Calculations on Sb substituting for Se (next to 3 Pt) in HfPtSe4 [P-3m1] (6.25% Sb) with rev-vdW-DF2 yield a lattice parameter a of 3.755 Å, a c-axis length of 11.44 Å, an average bond length at the dopant site (3 nearest neighbors) of 2.647 Å and an atomic volume change ΔΩ/Ω_0 of -0.090 %.